Simulation summary

Hf₂TiNi₄Ge₄ (Immm, #71), neutral Ni antisite on the Ge site (Ni_Ge) (9-fold site), 33-atom cell by r²SCAN+rVV10 -> density of states within about 0.4 eV of the Fermi level 0.502 states/eV per atom
TaFeGe (P-62m, #189) by PBEsol -> density of states within about 0.4 eV of the Fermi level 0.776 states/eV per atom
Pd₃Bi (Pmma, #51) by r2SCAN -> density of states within about 0.4 eV of the Fermi level 0.486 states/eV per atom
LaY₂Ga₆ (P-31m, #162) by r²SCAN+SOC -> density of states within about 0.4 eV of the Fermi level 0.399 states/eV per atom
V₃Cr₅ (P4/mmm, #123), neutral O interstitial (Oᵢ), 32-atom cell by PBEsol -> density of states within about 0.4 eV of the Fermi level 0.651 states/eV per atom
V₂CrC₂ (Cmc2₁, #36) by PBEsol -> density of states within about 0.4 eV of the Fermi level 0.644 states/eV per atom, energy of mixing from Cr3C2 and V3C2 in the Cmcm structure 14.45 meV/atom
Ir₂Si (Pnma, #62), Zn atom occupying a Si lattice site (Zn_Si), 1 in 8 by HSE06 -> density of states within about 0.4 eV of the Fermi level 0.292 states/eV per atom
Pd₇Au (Fm-3m, #225), Li atom occupying a Pd lattice site (Li_Pd) (next to 2 Au and 10 Pd), 1 in 28 by rev-vdW-DF2 -> density of states within about 0.4 eV of the Fermi level 1.438 states/eV per atom
Ti₄CoPt₃Si₄ (Pm, #6), Ag atom occupying a Pt lattice site (Ag_Pt) (site 2 of 3), 1 in 6 by vdW-DF3-opt2 -> density of states within about 0.4 eV of the Fermi level 0.561 states/eV per atom
Ta₄Co₃ (P6/mmm, #191) by LDA -> density of states within about 0.4 eV of the Fermi level 1.078 states/eV per atom
Ti3Fe (Cmcm) by SG4 -> density of states within about 0.4 eV of the Fermi level 1.331 states/eV per atom
Zr2Pd9Zn (P4/mmm), Ta substituting for Zr, 1 in 4 by LDA -> density of states within about 0.4 eV of the Fermi level 0.431 states/eV per atom
Sn₃TeSe₃ (P2₁/m, #11), neutral Se antisite on the Te site (Se_Te), 28-atom cell by PBEsol -> density of states within about 0.4 eV of the Fermi level 0.381 states/eV per atom
SrCuO2 (Cmcm), Cd substituting for Cu, 1 in 8 by optB88-vdW -> density of states within about 0.4 eV of the Fermi level 0.216 states/eV per atom
CaNi₄O₈ (R-3m, #166), Si atom occupying a Ni lattice site (Si_Ni) (site 2 of 2), 1 in 8 by WC -> density of states within about 0.4 eV of the Fermi level 0.529 states/eV per atom, spin polarisation near the Fermi level 40.21 %, net spin moment of the cell 3.772 μB, largest spin moment on one atom 1.265 μB
Zr₃AlC₂ MAX phase, Sb atom occupying a Zr lattice site (Sb_Zr) (6-fold site), 1 in 18 by LDA -> density of states within about 0.4 eV of the Fermi level 0.367 states/eV per atom
LaRuSi2 (P21/m), Au substituting for Ru, 1 in 8 by MS0 -> density of states within about 0.4 eV of the Fermi level 0.373 states/eV per atom
Ca₃LaPd₄ (P4/mmm, #123) by HSE03 -> density of states within about 0.4 eV of the Fermi level 0.329 states/eV per atom
LuPtAl (Pnma, #62), neutral vacancy on the Lu sublattice (V_Lu), 24-atom cell by HSE06 -> density of states within about 0.4 eV of the Fermi level 0.351 states/eV per atom
cubic perovskite BaNbO₃ (Pm-3m, #221), Zn atom occupying a Nb lattice site (Zn_Nb), 1 in 8 by r²SCAN+D3(BJ)-ATM (remark: doubtful) -> density of states within about 0.4 eV of the Fermi level 0.282 states/eV per atom
Sc₅As₃ (P6₃/mcm, #193), neutral vacancy on the As sublattice (V_As), 32-atom cell by r²SCAN+SOC -> density of states within about 0.4 eV of the Fermi level 0.810 states/eV per atom
UNi₂Al₃ (Cmmm, #65), neutral vacancy on the Al sublattice (V_Al) (site 2 of 2), 36-atom cell by r2SCAN -> density of states within about 0.4 eV of the Fermi level 0.733 states/eV per atom, net spin moment of the cell 0.000 μB, largest spin moment on one atom 2.170 μB
PtNi₂Te₃Se₃ (R3, #146) by SOGGA11 -> density of states within about 0.4 eV of the Fermi level 0.489 states/eV per atom
Ta₄NbMo₂C₇ (Cm, #8), Cr atom occupying a Mo lattice site (Cr_Mo) (site 1 of 2), 1 in 6 by HISS -> density of states within about 0.4 eV of the Fermi level 0.220 states/eV per atom, spin polarisation near the Fermi level -10.26 %, net spin moment of the cell 4.489 μB, largest spin moment on one atom 2.630 μB